DFT-PBEsol run on SnPbCl4, atomically thin sheet, uniaxial Δa/a_0 = +4%, with a the shortest lattice vector finished: electron affinity = 4.40 eV
HSE06@PBE run on Ga3PAs2 (P3m1), external pressure of 6 GPa finished: calculated E_g^dir = 1.451 eV
HSE06@PBE run on rock-salt lead telluride, external pressure of 2 GPa finished: calculated E_g^dir = 0.883 eV; vs lab value: PbTe (rocksalt, Fm-3m) at ambient pressure: smallest direct gap = 0.32 eV (300 K)
DFT (LDA) run on SnSrRb2IBr5 (Pmmm), external pressure of 0.5 GPa finished: calculated electronic band gap = 0.87 eV
DFT-PBE run on PbSnS2 (P4/mmm), shear strain of +4.5% between the [110] and [001] directions (remark: without LO-TO splitting) finished: highest Γ-point phonon frequency = 135 cm⁻¹
DFT-r2SCAN run on iron (Fm-3m) (remark: doubtful) finished: elastic constant C44 = 266.4 GPa, ν_H = 0.257, longitudinal sound speed in the polycrystalline material = 7.742 km s⁻¹, isotropic aggregate V_S = 4.430 km s⁻¹, elastic-constant Debye temperature T_D = 681.6 K; vs lab value: Fe (856-layer polytype, Im-3m): Debye temperature = 455 K (calorimetric, from temperature where cv = 2.856R); Fe (Im-3m): longitudinal speed of sound = 5.85 km/s (plate (bulk) velocity), transverse speed of sound = 3224 m/s (293 K, soft iron); Fe (α, bcc, Im-3m): Poisson's ratio = 0.29
DFT-PBE run on SnGe3HfSiN8 (Pm), +1.5% [100] uniaxial strain finished: longest Ge–X distance (X = first-shell neighbor) = 1.938 Å, average Poisson strain = -0.454 %
revPBE run on MoSr2O4 (I4/mmm), at the lattice parameters of Sr2VO4 finished: density of electronic states g(E) within roughly 0.2 eV on either side of the Fermi level = 0.305 states/eV per atom
DFT-r2SCAN run on GeSc2S2Te2 (R3m), external pressure of 1.5 GPa finished: calculated electronic band gap = 0.00 eV
PET-OMAD-S (machine-learned potential) run on B2 MgAg (Pm-3m), +3% uniaxial strain along [110], other dimensions held (remark: without LO-TO splitting) finished: highest Γ-point phonon frequency = 212 cm⁻¹
PET-MAD-S 1.6 (machine-learned potential) run on AlGaIn2As4 (Pmm2), biaxial ε_∥ = -2.4%, (100) plane finished: cell volume per atom = 24.7 Å3/atom
DFT-PBE run on ZnMgS2 (P4/mmm) finished: B_0 = 79 GPa
PET-MAD-S 1.6 (machine-learned potential) run on AlGaIn4P6 (Cm) finished: elastic-constant Debye temperature T_D = 334.2 K
DFT-PBEsol run on BiAlO3 (R3m), +1% biaxial strain in the (0001) plane finished: average electron effective mass = 0.31 m0
PBE0@PBE run on calcite CaCO3 (R-3c) finished: calculated E_g^dir = 8.142 eV
DFT-r2SCAN run on Al3Ga2InP6 (P31m) finished: B_0 = 86 GPa